formula & space group & theory & result \\
\hline
In₄Al₃GaS₄Se₄ & Pm & PBE+D3(BJ) & mass density 4.336 g/cc; mean distance to the closest neighbouring atom 2.478 Å; lattice parameter a 6.581 Å; b 3.800 Å; unit-cell edge length c 16.14 Å; lattice angle β of the conventional cell 90.05 deg \\
Hg4Zn6Te5SSe4 & Pm & GGA-PBE & mass density 6.259 g/cc; mean distance to the closest neighbouring atom 2.575 Å; lattice parameter a 7.480 Å; b 4.330 Å; unit-cell edge length c 18.04 Å; lattice angle β of the conventional cell 98.01 deg \\
Mg₄Sn₂SiGeN₈ & P1 & GGA-PBEsol & mass density 4.532 g/cc; mean distance to the closest neighbouring atom 1.925 Å; lattice parameter a 5.545 Å; b 5.566 Å; unit-cell edge length c 6.746 Å; average distance from Si to its 4 nearest neighbors 1.786 Å \\
Pb2Cd3HgSe2Te4 & Cm & r²SCAN & mass density 6.712 g/cc; mean distance to the closest neighbouring atom 2.772 Å; lattice parameter a 16.50 Å; b 4.563 Å; unit-cell edge length c 11.16 Å; lattice angle β of the conventional cell 107.5 deg \\